Computed values

[TM] ZnNiAs [F-43m]: average DOS within approximately ±0.4 eV of the Fermi level = 0.425 states/eV per atom
[HISS] NbRhO4(010) slab [P2/c], 11.4 Å thin film: calculated VBM–CBM gap = 3.25 eV
[DFT-r2SCAN] WIrRh2 [Amm2], Nb substituting for W (site 2 of 2), 1 in 8: ΔE_sub = -1.28 eV
[DFT-HSE06] InCuSrS3 [Cmcm], sulfur-site bromine (5-fold site), 1 of 18 replaced (remark: doubtful: it includes the strain energy of another functional's geometry): ΔE_sub = 0.50 eV
[DFT-PBEsol] Ba2PoMnO6(110) slab [Fm-3m], 8.7 Å thin film (remark: not the ground state): surface formation energy = 1.17 J m⁻²
[r²SCAN+rVV10] Ni2MgSi2 [I4/mmm], silicon-site germanium, 1 of 10 replaced: average DOS within approximately ±0.4 eV of the Fermi level = 0.463 states/eV per atom
[optB88-vdW] SnAg2CaS4(100) slab [I-42m], 6.1 Å thin film: electron affinity = 4.12 eV
[DFT-PBEsol] CrB-type YGe [Cmcm]: volume = 22.0 Å³ per atom
[DFT-PBEsol] monoclinic zirconium oxide(001) slab [P2_1/c], 10.4 Å thin film: surface formation energy = 1.52 J m⁻²; vs experiment: ZrO2 (monoclinic, P21/c): mean surface energy = 3.4 J/m² (surface enthalpy, anhydrous surface, averaged over facets, calorimetry on nanoparticles)
[PET-OMat-S (machine-learned potential)] InYSe3 [P3m1] (remark: doubtful: it includes the strain energy of another functional's geometry): formation energy = -1.19 eV per atom
[rMS-RPBEl] InNi2Y(10-10) slab [P6_3/mmc], 11.3 Å thin film (remark: doubtful: it includes the strain energy of another functional's geometry): surface formation energy = 1.60 J m⁻²
[DFT (LDA)] InCuAu3(110) slab [P2_1/c], 8.7 Å thin film (remark: doubtful: it includes the strain energy of another functional's geometry): surface formation energy = 1.42 J m⁻²